Within PBE0-D3(BJ)/SMD//B3LYP-D4, HF2⁻-induced cleavage of the Si-C bond of SiF3-CH2F in water (cluster model of an as-deposited or plasma-treated low-k film) (plus 3 explicit H2O, etchant conc. 1 M, proceeding associatively) (remark: this method missed its lab check; the change with temperature is unreliable) is found to have a log10 of the Eyring rate per bond in s⁻¹ (80 °C, 1 mol/L of etchant) of -2.3.
Within r2SCAN+rVV10//rev-vdW-DF2, the reaction Si3H8* + F* → SiH3SiH2SiH2* + HF* on Si-terminated TaSi2(10-12) precovered with 15.7 F per nm² (1.53 nm² cell) (remark: the same calculation in rev-vdW-DF2 missed its lab check on clean surfaces' barriers; the surface itself rearranges; the layer rearranges into a lower form than its reference; an adsorbed state may be short-lived; it may split as it lands; the layer rearranges into a higher form than its reference, and a lower one may exist; the layer has a lower arrangement that the search missed; the barrier may be far too high, as the path may not begin at the reactant's lowest pose; the search may have missed a lower arrangement of the layer; may include a further rebuilding of the surface) is found to have an activation barrier from the separately adsorbed reactants of 3.74 eV.
A C atom (in C5HF6O2; bonded to 3 F and C; C-F 1.32 to 1.39 Å, C-C 1.55 Å) of reacted hexafluoroacetylacetone (enol) (split into C5HF6O2 (on Hf) and H (on O)) on fluorinated monoclinic HfO2(001), with 7.6 bridging F per nm² (coverage 0.95 per nm²) was studied in PBEsol ΔSCF on r2SCAN+rVV10 geometries (remark: its lab check passed, but had no case like this; one of several forms of this termination; the surface is metastable, as it has a lower form; other products may be lower; less sure, as electrons probably drifted into a level that the hole pulls down), where its core-level C 1s binding energy (from the vacuum level of the adsorbate-free surface, calibrated to one measured line) equals 298.15 eV.
Within r2SCAN+rVV10 on rev-vdW-DF2 geometries, an ordered monolayer of the carboxylic acid C13H26O2 (R-COOH → RCOO* + ½ H2, R = dodecyl) on bare ZrN(100) (3.82 molecules per nm², 2 per cell) (remark: not checked against measurements) is found to have a reaction energy per molecule (from the uncoated surface and the gas, negative if favourable) of -4.11 eV and a work function of the uncoated surface of 2.29 eV.
Within RPBE ΔSCF on r2SCAN+rVV10 geometries, a Br atom (bonded to Ti of the surface; one of 2 alike) of reacted Br2 (split into 2 × Br (on Ti)) on bare TiN(100) (coverage 0.86 per nm²) (remark: not checked against measurements; other products may be lower) is found to have a core-level Br 3d5/2 binding-energy shift (relative to Br bonded to Br in gaseous Br2, after adding the adsorbate-free surface's work function) of -6.36 eV.
Within HSE06, a Cd-for-Ga substitution (CdGa) in beta-gallia (ground-state configuration in each charge state) (remark: the supercell may bias an open shell's anisotropy; not checked against measurements) is found to have a transition level above the valence band top at a hydrostatic volume change of -1.5% (0/-1) of 0.955 eV, a transition level above the valence band top at a hydrostatic volume change of +1.5% (0/-1) of 0.895 eV, a transition level above the valence band top at -2% biaxial strain in the (001) plane (0/-1) of 1.006 eV, a transition level above the valence band top at +2% biaxial strain in the (001) plane (0/-1) of 0.753 eV, a transition level above the valence band top at -1% strain under uniaxial stress along [100] (0/-1) of 0.931 eV and a transition level above the valence band top at +1% strain under uniaxial stress along [100] (0/-1) of 0.921 eV.
Within r2SCAN+rVV10 with HSE06 band edges, Ni on Cd's site in wurtzite CdSe (space group P63mc) (remark: such peaks were too low in GaN; this method missed its lab check on levels) is found to have an emission peak if radiative (electron capture at charge +1) of 1.10 eV.
Within optB88-vdW//rev-vdW-DF2, the reaction Co(tmeda)Cl2* → Co(CH3N(CH2)CH2CH2N(CH3)CH3)Cl2* + H* on Si-terminated CoSi2(111) precovered with 2.7 N(CH3)2 per nm² (1.49 nm² cell, tmeda: tetramethylethylenediamine) (remark: the same calculation in rev-vdW-DF2 missed its lab check on clean surfaces' barriers; the clean surface was searched harder than the layer; it binds differently on the clean surface; further bonds break past the saddle) is found to have an energy of the transition state less that on the clean surface, both relative to the gas of 1.05 eV.
Within PBEsol on r2SCAN geometries, Si migration by the vacancy mechanism in OsAl (space group Pm-3m) (starting from Si on Os's site and a vacancy of Os, whose lowest pair has Si moved to Al's site, rich limits set by the pure elements or spontaneous vacancies, ignoring other compounds) (remark: the same calculation in r2SCAN missed its lab check; an upper bound; diffusion in real samples may be far faster) is found to have an activation energy of diffusion with equilibrium vacancies (Os-rich) of 3.05 eV and an activation energy of diffusion with equilibrium vacancies (Al-rich) of 2.35 eV.
Within rev-vdW-DF2, monolayer H-MoTe2 on a polar monolayer of CuBiP2S6 (√3×√3 on 1×1 cells, rotated by 30°, the polar layer strained to fit, the polar layer's dipole away from H-MoTe2, which lies on its side without the Cu) (remark: not checked against measurements) is found to have a valence band maximum relative to the vacuum above of -5.087 eV and a conduction band minimum relative to the vacuum above of -4.189 eV.
Within HSE06//r2SCAN+rVV10, the removal of one surface atom as CF(g) on diamond(100)-(2×1), with one H on each dimer atom, after replacing 1.0 H per nm² by F (1.01 nm² cell) (remark: not checked against measurements; an upper bound) is found to have a removal energy (at the easiest site found, with any ligands taken from the surface) of 9.43 eV.
the aqueous Si(OH)3-N(CH3)SiH3 + H3PO4 reaction (Si–N cleavage, SiCN cluster model) (plus 3 explicit H2O, etchant conc. 1 M, proceeding associatively) was studied in ωB97M-V/SMD//B3LYP-D4 (remark: this method missed its lab check; a structure keeps a stray imaginary mode), where its Gibbs energy of the second transition state relative to the separated reactants (Si-N breaks, 25 °C) equals 8.2 kJ/mol.
Hf on Zr's site next to N on O's site in monoclinic ZrO2 (space group P21/c) (charge -1, on the O site with 4 Zr at 2.15 to 2.27 Å, atom: N with 3 Zr at 2.12 to 2.19 Å, 1 Hf at 2.18 Å and 4 O at 2.60 to 2.72 Å, part of the defect) was studied in HSE06 ΔSCF on r2SCAN geometries (remark: such values missed their lab check), where its core-level N 1s binding-energy shift (relative to N on O's site at charge -1) equals -0.01 eV.
Within DD-r2SCAN, S on As's site next to Zn on Ga's site in zinc-blende GaAs (space group F-43m) (in its lowest form at each charge) is found to have a relaxation volume (charge 0) of -4.6 Å³, a slope of the formation energy with tensile biaxial strain in the (001) plane (charge 0) of 25 meV/% and a slope of the formation energy with tensile strain under uniaxial stress along [110] (charge 0) of 12 meV/%.
Within r2SCAN + T-matrix and Boltzmann transport, a Sc-for-C substitution (ScC) in 4H-silicon carbide (space group P6_3mc) (4H host, Sc at a hexagonal C site (off-site relaxed, interstitial + vacancy-like), charge +3, 2 unpaired electrons, without free-carrier scattering, averaged over all directions) (remark: this method missed its lab check on dopants that give free carriers; the defect's scattering is probably a little low; leaves out scattering by the defect's spin or reorientation; rough, as it's largely extrapolated to long waves) is found to have a lattice thermal conductivity at 300 K (1e21 defects/cm³) of 54.6 W/(m K).
gaseous W(C2H4)(CO)5⁻ (doublet, in loosely held pieces, anion of: pentacarbonyl(ethylene)tungsten) was studied in ωB97X-D3(BJ), where its Hirshfeld charge on the W atom equals -0.02 e and its Hirshfeld spin population on the W atom equals 0.28.
Within HSE06 on r2SCAN geometries, interstitial Sr in a-Si:H with 10 at.% H (net charge +2, mean of the cells) (remark: not checked against measurements; a learned potential made the glass; a lower path may be missing; a saddle is unconfirmed) is found to have a barrier to migrate 10 Å from its lowest site of 3.19 eV.
Within r²SCAN, an H-occupied O vacancy in amorphous In-Zn oxide with In:Zn = 1:3 (-1 charge state, H–Zn and H–In bond lengths 1.64 and 2.07 Å, shortest H···O distance 2.49 Å) (remark: a learned potential made the glass; this method's wavenumbers just missed their lab check) is found to have a highest harmonic wavenumber of H of 1465 cm-1 and a Bader charge of H of -0.48 e.
The Ge–Li complex (GeAl–LiAl) in 2H-aluminum nitride (charge +1, spin 1, about C1 symmetry, nucleus: Al with 4 N at 1.86 to 1.90 Å, 4.61 Å from the atom with the most spin) was studied in HSE06 (remark: the ground state is unsure; the isotropic part lacks core polarization), where its isotropic ²⁷Al hyperfine coupling a equals -14.0 MHz and its axial ²⁷Al hyperfine coupling b (A∥ = a + 2b) equals 0.61 MHz.
Within r2SCAN ΔSCF on r2SCAN+rVV10 geometries, a Mg atom (bonded to 4 C, and to 3 Mo of the surface) of intact adsorbed MgCp2 on bare (110)-oriented molybdenum surface (surface coverage 0.89 nm⁻²) (remark: its lab check passed, but had no case like this; partly dissociated, with a bond stretched by over 18%; its calibration, in a metal, may not carry over) is found to have a core-level Mg 2p3/2 binding energy (from the Fermi level, calibrated to one measured line) of 49.79 eV.
A C atom (bonded to 3 H and C; one of 3 alike) of intact adsorbed tBuOH on pristine NiSi(010) in the Pnma setting with b as the smallest lattice parameter (surface coverage 0.89 nm⁻²) was studied in r2SCAN on r2SCAN+rVV10 geometries (remark: the thin slab distorts; the surface is metastable, as it has a lower form; the hole is probably overscreened in this small cell), where its Bader charge of C (with the core hole, counting its charge) equals -1.12 e and its adsorbate's gain of Bader electrons with the core hole (which overstates the charge transfer) equals 0.33.
The Ca–vacancy complex (CaGa–VGa) in wurtzite gallium(III) nitride (spin-polarized, total moment 1 μB at charge state -1 and 2 μB at charge state -2, not the lowest-energy structure but a metastable one at charge state -2) was studied in HSE06 (remark: one charge is never the lowest (negative U); the pair isn't bound at some charges), where its mass-weighted displacement ΔQ between the charge states (-1/-2) equals 3.25 amu^½ Å and its largest displacement of an atom between the charge states (-1/-2) equals 0.32 Å.
the dissociation of adsorbed HCOOH to adsorbed COOH and H on Ir(211) with 1.6 preadsorbed acetylacetonate ligands per nm² (1.82 nm² cell, acac: acetylacetonate) was studied in rev-vdW-DF2 (remark: this method missed its lab check on clean surfaces' barriers; the layer rearranges into a lower form than its reference; the layer has a lower arrangement that the search missed; counts from the reactant's rearranged layer; the top may be too high, as its layer is in a higher form than the reactant's; the search may have missed a lower arrangement of the layer), where its activation barrier from the adsorbed reactant equals 0.25 eV.
The C–Si complex (CO–SiHf) in ordered Hf0.5Zr0.5O2 (space group Pc) (polar orthorhombic phase, Hf and Zr in alternate (001) planes, charge +1, spin 1/2, on the O site with 2 Hf and 1 Zr at a mean 2.11 Å, about C1 symmetry, nucleus: Si with 3 O at 1.65 to 1.70 Å and 1 C at 1.85 Å, part of the defect, 1.85 Å from the atom with the most spin) was studied in HSE06, where its net spin on the atom (in its Voronoi cell) equals 0.028 electrons, its net s spin on the atom (in its PAW sphere) equals -0.005 electrons, its net p spin on the atom (in its PAW sphere) equals 0.001 electrons and its net d spin on the atom (in its PAW sphere) equals 0.011 electrons.